First-principles data

Crystal, Space group, Method, Result
Cs5CuBi2, "R-3m, rhombohedral", r²SCAN+rVV10, mean electron effective mass 0.21 m_e
Rb2PtO2, "I4/mmm, tetragonal", HSE06, computed band gap 2.87 eV
BaAg2Br4, "I-42d, tetragonal", r²SCAN+rVV10, mean electron effective mass 0.34 m_e
Ti2CrIr2AuAl2, P-4m2, r2SCAN, interband ε2 (0.5 eV) 48; interband ε2 (0.75 eV) 38; interband ε2 (1 eV) 29; interband ε2 (1.25 eV) 22; interband ε2 (1.5 eV) 19; interband ε2 (2 eV) 21
In2NbBr4Cl2, C2/m, HSE06, computed least direct gap 1.48 eV
YPt3Al9, "R32, rhombohedral", r2SCAN, interband ε2 (3 eV) 21; interband ε2 (5 eV) 8.2
Y2Mg2Fe, "I4/mmm, tetragonal", r2SCAN, log moment slope with log volume 0.61; hydrostatic bulk modulus 48.6 GPa
NiCr2S4, "Fd-3m, cubic", r2SCAN, volume 16.8 Å³/atom
OsO(PO4), "C2/c, monoclinic", r2SCAN, hole mass (along c) 0.24 m_e; hole mass (along b) 9.6 m_e; hole mass (normal to the bc plane) 16 m_e
Na3(SeO4)F, P-43m, r²SCAN shifted to the HSE06 gap, onset of direct absorption at 10 per μm 6.97 eV; direct absorption at 589 nm 0.00 per μm; efficiency of an ideal solar cell 0.5 μm thick by direct absorption 0.0 %
Y2Pd4CuAs3, "P-4m2, tetragonal", r2SCAN, permittivity at 633 nm (ε1) -1.1; permittivity at 633 nm (ε2) 14
Y3Al2Sn4, "C2/m, monoclinic", r2SCAN, formation energy -0.57 eV/atom
CaLa2N, "R3m, rhombohedral", r²SCAN+rVV10, interband ε2 (3 eV) 3.4; interband ε2 (5 eV) 4.9
C13H12ClCuN9S, "Cmc21, orthorhombic", r²SCAN+rVV10 shifted to the HSE06 gap, refractive index at 589 nm (along a) 1.87; refractive index at 589 nm (along b) 1.91; refractive index at 589 nm (along c) 1.86
Bi3B6O14, "P1, triclinic", r2SCAN, formation energy -2.08 eV/atom
RaPb2(CO3)2F2, "R-3m, rhombohedral", r²SCAN+rVV10, nearest neighbours (C–O) 1.29 Å; nearest neighbours (Pb–F) 2.23 Å; nearest neighbours (Ra–O) 2.90 Å